monoclinic LaLu5Al2O12 (Cm, monoclinic); DFT (PBE) (remark: doubtful: it includes the strain energy of another functional's geometry); formation energy -3.36 eV/atom
rhombohedral BiI3 (R-3, rhombohedral); PBE+D3(BJ); density 5.806 g/cm³; mean distance to the nearest neighbour 3.089 Å; lattice constant a 7.525 Å; lattice constant c 20.64 Å; mean distance from the Bi site to its 6 nearest neighbours 3.096 Å [experimental value: density 5.778 g/cm³ (hexagonal, 288 K), a = 7.498 Å (BiI3 type)]